Computed values

## hcp cobalt, substitutional indium (In<sub>Co</sub>)
RPBE results
on-site magnetic moment of the solute: -0.1 μB
total magnetization change on defect formation: -3.2 μB